Calculated properties

compound, space group, system, functional, result, experimental value
NaFe4Nb3O12, P1, -, r2SCAN+U, largest atomic moment 3.36 μB; magnetisation 0.00 T; lead of parallel spins over the best other order -50.7 meV per magnetic atom, -
Cs2TlInF6, Fm-3m, -, HSE06, net moment 0.00 μB per atom, -
WMo3B2, Fmm2, -, r²SCAN, calculated band gap 0.00 eV, -
Pb4Cu3OsO12, R3, -, r²SCAN, largest atomic moment 1.11 μB; magnetisation 0.01 T; size of the spin polarisation at Fermi level 5 %, -
scheelite YPO4, -, -, r²SCAN, net moment 0.00 μB per atom, -
Sr2Hf2Ta2O11, P-1, compare: mixture, LDA, volume in LDA 12.18 Å³ per atom; formation energy in LDA -3.546 eV per atom, -
NaPO3, P2_12_12_1, -, HSE06, calculated band gap 7.03 eV, -
PbZn2SnO6, R3, -, HSE06, calculated band gap 2.21 eV, -
PrRe4B4, P42/n, -, PBE, density 12.94 g/cm³; energy above competing phases 29 meV/atom; states at Fermi level 0.57 per eV per atom, -
AlAsO4, P3121, -, PBE, energy of formation -1.97 eV per atom, formation enthalpy -1431.1 kJ/mol (298.15 K)
AcNi2Sn2, P2_1/m, -, r²SCAN, energy of formation -0.54 eV per atom, -
Li6Cd3As4, Pmm2, -, r²SCAN, energy of formation -0.64 eV per atom, -